First-principles data

With r²SCAN+rVV10, we obtain for SrPdSb [I41md] an optical absorption per unit volume of a small spherical particle in water between 400 and 700 nm of 24 μm²/μm³ and an optical absorption per unit volume of a small spherical particle in water between 700 and 1350 nm of 12 μm²/μm³.

Calculations on the strontium calcium tin oxide SrCa₂SnO [P4/mmm, tetragonal] with r²SCAN yield an optical absorption per unit volume of a small spherical particle in water between 400 and 700 nm of 11 μm²/μm³ and an optical absorption per unit volume of a small spherical particle in water between 700 and 1350 nm of 4.3 μm²/μm³.

With r²SCAN, we obtain for Nb₄C₃P [P6₃/mmc, hexagonal] an optical absorption per unit volume of a small spherical particle in water between 400 and 700 nm of 14 μm²/μm³ and an optical absorption per unit volume of a small spherical particle in water between 700 and 1350 nm of 3.1 μm²/μm³.

With r²SCAN, we obtain for the Fe-Ga compound Fe₇Ga [I4/mmm, tetragonal] an optical absorption per unit volume of a small spherical particle in water between 400 and 700 nm of 16 μm²/μm³ and an optical absorption per unit volume of a small spherical particle in water between 700 and 1350 nm of 5.1 μm²/μm³.

With r²SCAN, we obtain for the sodium palladium silicide Na₂Pd₃Si [R-3m, rhombohedral] an optical absorption per unit volume of a small spherical particle in water between 400 and 700 nm of 21 μm²/μm³ and an optical absorption per unit volume of a small spherical particle in water between 700 and 1350 nm of 9.0 μm²/μm³.

Calculations on Sc₅CP₂ [Pbam, orthorhombic] with r²SCAN yield an optical absorption per unit volume of a small spherical particle in water between 400 and 700 nm of 14 μm²/μm³ and an optical absorption per unit volume of a small spherical particle in water between 700 and 1350 nm of 9.1 μm²/μm³.

Calculations on Ca₇Sb₃N₂ [I4/mmm, tetragonal] with r²SCAN+rVV10 yield an optical absorption per unit volume of a small spherical particle in water between 400 and 700 nm of 2.8 μm²/μm³ and an optical absorption per unit volume of a small spherical particle in water between 700 and 1350 nm of 11 μm²/μm³.

With r²SCAN, we obtain for LaMnAgSi2 [I-4m2] an optical absorption per unit volume of a small spherical particle in water between 400 and 700 nm of 13 μm²/μm³ and an optical absorption per unit volume of a small spherical particle in water between 700 and 1350 nm of 5.7 μm²/μm³.

With r²SCAN, we obtain for the calcium palladium phosphide CaPd₅P [P4/mmm, tetragonal] an optical absorption per unit volume of a small spherical particle in water between 400 and 700 nm of 17 μm²/μm³ and an optical absorption per unit volume of a small spherical particle in water between 700 and 1350 nm of 4.7 μm²/μm³.

With r²SCAN, we obtain for BaSrNb2O6 [P4/mmm] an optical absorption per unit volume of a small spherical particle in water between 400 and 700 nm of 10 μm²/μm³ and an optical absorption per unit volume of a small spherical particle in water between 700 and 1350 nm of 53 μm²/μm³.

Calculations on the silver titanium selenide AgTi₃Se₆ [R-3, rhombohedral] with r²SCAN yield an optical absorption per unit volume of a small spherical particle in water between 400 and 700 nm of 13 μm²/μm³ and an optical absorption per unit volume of a small spherical particle in water between 700 and 1350 nm of 6.7 μm²/μm³.

Calculations on Rh2MoIn [P4/mmm] with r²SCAN yield an optical absorption per unit volume of a small spherical particle in water between 400 and 700 nm of 11 μm²/μm³ and an optical absorption per unit volume of a small spherical particle in water between 700 and 1350 nm of 3.4 μm²/μm³.